{"compound": "Y-doped tetragonal (P42/nmc) HfO2 with Y on 6.25% of cation sites and compensating vacancies on 1.56% of O sites", "system": "Hf30Y2O63 SQS supercell, one configuration, matched to the polar phase's (111) plane at 0% biaxial strain, own lowest-energy orientation", "method": "r2SCAN meta-GGA", "remark": "the same calculation in r2SCAN+rVV10 missed its lab check; the tetragonal cell is distorted, and is tetragonal only on average", "tr(ε^S)/3 (static, relative)": 39.6, "static relative permittivity perpendicular to the film plane, strain held fixed, 4-fold axis inclined about 55° to the normal": 41.2, "minimum principal value of the static relative permittivity tensor at fixed strain": 19.5, "intermediate principal low-frequency dielectric constant at constant strain, ionic plus electronic": 47.6, "largest principal static εr at constant strain": 51.7}
{"compound": "Y–Sc co-doped polar o-phase ZrO2 (Pca2_1) with Y on 3.12% and Sc on 3.12% of cation sites, compensated by vacancies on 1.56% of O sites", "system": "fully relaxed Zr30YScO63 supercell, one special quasi-random structure", "method": "DFT (PBEsol)", "tr(ε^S)/3 (static, relative)": 26.1, "κ along the long axis a (static, fixed strain)": 22.3, "low-frequency dielectric constant along [010], clamped cell": 28.0, "static dielectric constant parallel to the polarization axis c at constant strain": 28.0}
{"compound": "ZrO2:Be (3.12 cat%) in the monoclinic P21/c phase with compensating V_O on 1.56% of sites", "system": "Zr31BeO63 SQS supercell, one configuration, matched to the polar phase's (111) plane at +2% biaxial strain, own lowest-energy orientation", "method": "r2SCAN+rVV10", "remark": "not checked against measurements", "tr(ε^S)/3 (static, relative)": 21.1, "ε⊥ at constant strain (long axis ≈55°, twofold axis ≈55° to the film normal, normal within the obtuse monoclinic angle)": 21.3, "mean optical dielectric constant": 4.96, "minimum principal value of the static relative permittivity tensor at fixed strain": 18.7, "intermediate principal low-frequency dielectric constant at constant strain, ionic plus electronic": 21.9, "largest principal static εr at constant strain": 22.8}
{"compound": "polar orthorhombic (Pca21) Hf0.5Zr0.5O2 with Y on 6.25% of the cation sites and compensating vacancies on 1.56% of the O sites", "system": "(001) film at 0% biaxial strain, one quasi-random Hf15Zr15Y2O63 cell", "method": "r2SCAN+rVV10", "remark": "not checked against measurements", "tr(ε^S)/3 (static, relative)": 22.8, "low-frequency dielectric constant along the growth direction at constant strain": 24.6, "mean optical dielectric constant": 4.82, "κ along the long axis a (static, fixed strain)": 19.8, "low-frequency dielectric constant along [010], clamped cell": 24.1, "static dielectric constant parallel to the polarization axis c at constant strain": 24.6}
{"compound": "Ga–Sc co-doped polar o-phase ZrO2 (Pca2_1) with Ga on 6.25% and Sc on 6.25% of cation sites, compensated by vacancies on 3.12% of O sites", "system": "fully relaxed Zr28Ga2Sc2O62 supercell, one special quasi-random structure", "method": "r2SCAN meta-GGA", "remark": "the polar phase is strongly distorted; linear only in small fields", "tr(ε^S)/3 (static, relative)": 35.2, "κ along the long axis a (static, fixed strain)": 21.0, "low-frequency dielectric constant along [010], clamped cell": 32.0, "static dielectric constant parallel to the polarization axis c at constant strain": 52.5}
{"compound": "Er-doped tetragonal (P42/nmc) ZrO2 with Er on 18.8% of cation sites and compensating vacancies on 4.69% of O sites", "system": "fully relaxed Zr26Er6O61 supercell, one special quasi-random structure", "method": "DFT (PBEsol)", "remark": "the same calculation in r2SCAN+rVV10 missed its lab check; the tetragonal cell is distorted, and is tetragonal only on average; nearer to cubic than to tetragonal", "tr(ε^S)/3 (static, relative)": 35.1, "minimum principal value of the static relative permittivity tensor at fixed strain": 32.7, "intermediate principal low-frequency dielectric constant at constant strain, ionic plus electronic": 35.3, "largest principal static εr at constant strain": 37.3}
{"compound": "Ruddlesden-Popper phase Ca3Hf2O7", "system": "(001) film at 0% biaxial strain, space group Cmc21, the ideal Ruddlesden-Popper cell's axes a ≤ b, single domain at 0 K and fixed strain", "method": "DFT (PBEsol)", "remark": "not checked against measurements", "mean static relative permittivity": 23.0, "out-of-plane static dielectric constant": 20.8, "zero-frequency relative permittivity along a": 24.2, "static permittivity in the b direction": 24.2, "static dielectric tensor component εcc": 20.8}
{"compound": "HfO2:Al (6.25 cat%) in the monoclinic P21/c phase with compensating V_O on 1.56% of sites", "system": "Hf30Al2O63 SQS supercell, one configuration, matched to the polar phase's (001) plane at +1% biaxial strain, own lowest-energy orientation", "method": "r2SCAN+rVV10", "remark": "not checked against measurements", "tr(ε^S)/3 (static, relative)": 16.8, "strain-clamped static permittivity along the film normal, with both the long axis and the twofold axis in the plane of the film": 19.4, "mean optical dielectric constant": 4.47, "minimum principal value of the static relative permittivity tensor at fixed strain": 14.1, "intermediate principal low-frequency dielectric constant at constant strain, ionic plus electronic": 16.8, "largest principal static εr at constant strain": 19.5}
{"compound": "rutile TiO2 with 2 Al for Ti and 1 O vacancy in 16 formula units", "system": "lowest arrangement found, (101) film clamped to the lattice of IrO2, space group Cm, the ideal rutile cell's axes, single domain at 0 K and fixed strain", "method": "r2SCAN+rVV10 with PBEsol's Born charges and ε∞", "remark": "this method missed its lab check; the rutile cell can't hold a distortion that may lower it; a very soft mode makes the permittivity uncertain normal to the film; functionals give different space groups; for one orientation of the dopants; the cell is polar, so this may be a frozen ferroelectric's response; undoped rutile TiO2 comes out much too soft", "mean static relative permittivity": 251, "out-of-plane static dielectric constant": 444, "zero-frequency relative permittivity along a": 91.3, "static permittivity in the b direction": 77.4, "static dielectric tensor component εcc": 580}
{"compound": "SrTiO3–LaScO3 perovskite superlattice with (110) orientation", "system": "1 and 1 cation planes in turn, stress-free, space group P21, pseudocubic axes a ≤ b, single domain at 0 K and fixed strain", "method": "DFT (PBEsol)", "remark": "the same calculation in r2SCAN+rVV10 missed its lab check; the cell is polar, so this may be a frozen ferroelectric's response; omits the quantum motion that keeps real SrTiO3 non-polar", "mean static relative permittivity": 44.4, "out-of-plane static dielectric constant": 56.2, "zero-frequency relative permittivity along a": 44.4, "static permittivity in the b direction": 45.3, "static dielectric tensor component εcc": 43.4}
{"compound": "polar orthorhombic (Pca21) Hf0.5Zr0.5O2 with Y on 18.8% of the cation sites and compensating vacancies on 4.69% of the O sites", "system": "fully relaxed Hf13Zr13Y6O61 supercell, one special quasi-random structure", "method": "DFT (PBEsol)", "remark": "the polar phase is strongly distorted; a more distorted form of the stress-free polar phase is lower", "tr(ε^S)/3 (static, relative)": 26.8, "κ along the long axis a (static, fixed strain)": 22.2, "low-frequency dielectric constant along [010], clamped cell": 25.6, "static dielectric constant parallel to the polarization axis c at constant strain": 32.5}
{"compound": "polar orthorhombic ZrO2 with Ti substituting for 6.25% of the cations", "system": "(001) thin film under 0% biaxial strain, one quasirandom Zr30Ti2O64 supercell", "method": "r2SCAN meta-GGA", "remark": "not checked against measurements", "tr(ε^S)/3 (static, relative)": 28.4, "low-frequency dielectric constant along the growth direction at constant strain": 31.6, "mean optical dielectric constant": 5.13, "κ along the long axis a (static, fixed strain)": 23.1, "low-frequency dielectric constant along [010], clamped cell": 30.6, "static dielectric constant parallel to the polarization axis c at constant strain": 31.6}
{"compound": "Sn-substituted perovskite BaTiO3 (6 Sn on Ti sites per 8 formula units)", "system": "one SQS supercell relaxed to zero stress, P4mm symmetry, apc ≤ bpc ≤ cpc, monodomain, fixed-strain response at T = 0 K", "method": "r2SCAN+rVV10 with PBEsol's Born charges and ε∞", "remark": "this method missed its lab check", "mean static relative permittivity": 23.1, "zero-frequency relative permittivity along a": 25.1, "static permittivity in the b direction": 25.1, "static dielectric tensor component εcc": 19.1}
{"compound": "ZrO2:La (12.5 cat%) in the monoclinic P21/c phase with compensating V_O on 3.12% of sites", "system": "Zr28La4O62 SQS supercell, one configuration, matched to the polar phase's (001) plane at 0% biaxial strain, own lowest-energy orientation", "method": "r2SCAN+rVV10", "remark": "not checked against measurements", "tr(ε^S)/3 (static, relative)": 20.7, "static εzz at fixed strain, z along the film normal, the long axis along z and the twofold axis normal to z": 18.1, "mean optical dielectric constant": 4.79, "minimum principal value of the static relative permittivity tensor at fixed strain": 18.0, "intermediate principal low-frequency dielectric constant at constant strain, ionic plus electronic": 21.4, "largest principal static εr at constant strain": 22.7}
{"compound": "perovskite SrTiO3 with 1 Sc_Ti and 1 Ta_Ti substitutions in 4 formula units", "system": "most favorable arrangement found, cell and ions relaxed, space group P1, pseudo-cubic axes with a ≤ b ≤ c, monodomain fixed-strain response at 0 K", "method": "DFT (PBEsol)", "remark": "the same calculation in r2SCAN+rVV10 missed its lab check; a very soft mode makes the permittivity uncertain along one axis; functionals disagree over twofold along one direction; functionals disagree on how polar it is; the cell is polar, so this may be a frozen ferroelectric's response; omits the quantum motion that keeps real SrTiO3 non-polar", "mean static relative permittivity": 77.2, "zero-frequency relative permittivity along a": 70.8, "static permittivity in the b direction": 84.0, "static dielectric tensor component εcc": 76.7}
{"compound": "ZrO2:Al (6.25 cat%) in the monoclinic P21/c phase with compensating V_O on 1.56% of sites", "system": "Zr30Al2O63 SQS supercell, one configuration, matched to the polar phase's (001) plane at +1% biaxial strain, own lowest-energy orientation", "method": "r2SCAN meta-GGA", "remark": "not checked against measurements", "tr(ε^S)/3 (static, relative)": 19.1, "strain-clamped static permittivity along the film normal, with both the long axis and the twofold axis in the plane of the film": 22.0, "mean optical dielectric constant": 4.72, "minimum principal value of the static relative permittivity tensor at fixed strain": 16.1, "intermediate principal low-frequency dielectric constant at constant strain, ionic plus electronic": 19.1, "largest principal static εr at constant strain": 22.2}